First-principles data

(-111)-oriented monoclinic ZrO2 after surface hydroxylation (4.5 × 10¹⁴ OH/cm² in bridging sites), surface Zr atom (bonded to 6 O; 1.8 Å below the adsorbate-free surface's top heavy atom) beside reacted XeF2 (split into Xe (with no bond to the surface) and 2 × F (on Zr)), surface coverage 0.75 nm⁻²; HSE06 ΔSCF on r2SCAN+rVV10 geometries (remark: its lab check passed, but had no case like this; its calibration, in a metal, may not carry over; other products may be lower; less sure for a transition metal in a compound); core-level Zr 3d5/2 binding energy (from the vacuum level of the adsorbate-free surface, calibrated to one measured line) 186.13 eV